First-principles data

HSE06 hybrid DFT run on CaPd2Sn (R-3m) finished: volume = 21.4 Å³/atom
HSE06 hybrid DFT run on Al2FeNi (P4/mmm) finished: volume = 11.5 Å³/atom